formula & space group & case & method & exfoliation energy in HSE06+TS [meV/Å²] \\
\hline
rhombohedral Ge$_3$TaSb$_{23}$Se$_{43}$ & R3 & scheme: MBD-FI, parts: layers & HSE06+TS (on r2SCAN+rVV10's structures) & 2.5 \\
rhombohedral SnY$_2$Se$_4$ & R-3m & scheme: MBD-FI, parts: layers & HSE06+TS (on r2SCAN+rVV10's structures) & 26.5 \\